Computed values

| Formula | Space group | Theory | Remark | ΔH$_f$ [eV per atom] |
|---|---|---|---|---|
| tetragonal intermetallic Ni$_3$Zn | P4/mmm | MACE-MPA-0 (machine-learned potential) | - | -0.10 |
| monoclinic TaZrSi$_4$ (tantalum zirconium silicide) | Cm | rev-vdW-DF2 | doubtful: it includes the strain energy of another functional's geometry | -0.07 |
| orthorhombic intermetallic Mn$_3$Co$_4$Ru$_2$Bi$_3$ | Imm2 | r2SCAN | - | 0.18 |
| trigonal RaAlO$_6$I | P312 | r2SCAN | - | -1.94 |
| RbFeS2 | C2/c | MACE-MPA-0 (machine-learned potential) | - | -0.78 |
| rhombohedral GaAl$_2$BN$_4$ | R3m | PET-OMat-S (machine-learned potential) | - | -0.92 |
| triclinic In$_2$AlGa$_3$N$_6$ (indium aluminum gallium nitride) | P1 | MACE-MPA-0 (machine-learned potential) | - | -0.47 |
| orthorhombic Cd$_5$Hg$_2$S$_6$Se | Imm2 | r2SCAN | - | -0.65 |